Calculated properties

Task: estimate the r²SCAN+rVV10 result for HfCl4 adsorbed on a full inhibitor layer of ethanethiol (bound by EtSH → C2H5S* + ½ H2; 6.3 per nm²), less one molecule per cell, on clean Ru(0001) surface (slab cell with a surface area of 1.57 nm²) (remark: not checked against measurements).
Answer: molecular adsorption energy (negative if bound) -0.31 eV

Task: estimate the rev-vdW-DF2//r²SCAN+rVV10 result for bis(ethylcyclopentadienyl)ruthenium adsorbed on a full inhibitor layer of trimethoxy(phenyl)silane (bound by SiPh(OMe)3 → SiC8H11O2* + CH3O*; 1.1 per nm²) on clean (100)-oriented TiN surface (slab cell with a surface area of 1.78 nm²) (remark: not checked against measurements).
Answer: molecular adsorption energy (negative if bound) -0.82 eV